According to LAK on r²SCAN geometries, a Zn atom (bonded to 4 O at 1.90 to 2.01 Å) in low-density a-InGaZnO4 (ρ = 5.24 g/cm³) (defect-free, quenched sample 3) (remark: such values missed their lab check; a learned potential made the glass) has a ⁶⁷Zn quadrupolar coupling constant C_Q of -15.0 MHz.
At the LAK on r²SCAN geometries level, a Zn atom (bonded to 3 O; 3.90 Å from the defect) at an O vacancy (charge +2; the missing O was bonded to 4 Zn; nearest metals Zn at 2.3 Å, Zn at 2.7 Å, Zn at 2.8 Å, Zn at 3.4 Å and Zn at 3.7 Å) in amorphous Ga-Zn oxide (Ga:Zn = 1:5) (remark: such values missed their lab check; a learned potential made the glass) shows a ⁶⁷Zn quadrupolar coupling constant C_Q of 54.5 MHz.
At the r²SCAN level, a Zn atom (bonded to 4 O at 1.92 to 2.11 Å) in amorphous multicomponent oxide with In, Ga and Zn cations in a mole ratio of 1:3:6 (defect-free, quenched sample 1) (remark: such values missed their lab check; a learned potential made the glass) shows a ⁶⁷Zn quadrupolar coupling constant C_Q of 22.3 MHz and a η_Q of 0.81.
At the HSE06 on r²SCAN geometries level, a Zn atom (bonded to 4 O at 1.89 to 2.22 Å) in amorphous multicomponent oxide with In, Ga and Zn cations in a mole ratio of 1:1:2 (defect-free, quenched sample 5) (remark: such values missed their lab check; a learned potential made the glass; the sign means little, as η is near 1) shows a ⁶⁷Zn quadrupolar coupling constant C_Q of -30.7 MHz.
At the r²SCAN level, a Zn atom (bonded to 3 O; to 5 O without the defect; 2.44 Å from the defect) at interstitial H (charge -1; as a hydroxyl; nearest metals Zn at 2.3 Å, Zn at 2.4 Å, Zn at 2.5 Å, Zn at 2.7 Å and Zn at 2.9 Å) in a-InZnO (In:Zn = 1:3) (remark: such values missed their lab check; a learned potential made the glass; it may ionize in a larger cell; metals trap two of the electrons, and in HSE06 such forms are almost never as stable as charge +1; includes a lasting rearrangement of the glass) shows a ⁶⁷Zn quadrupolar coupling constant C_Q of 22.3 MHz and a η_Q of 0.51.